At the DFT (LDA) level, AgIn4AlSe8 in P-42m (remark: doubtful: the gap is so narrow that the bands may be inverted) shows a conduction-band effective mass of 0.08 m₀.